Compound	Space group	Functional	Incompressibility [GPa]	experimental value
Ta₄AlC₃	P6₃/mmc, #194	vdW-DF-cx	247	bulk modulus = 261 GPa (high-pressure X-ray diffraction)
inverse spinel NiFe₂O₄	Imma, #74	RPBE	159	NiFe2O4 (Fd-3m): bulk modulus = 187.7 GPa (polycrystal, 298 K, adiabatic)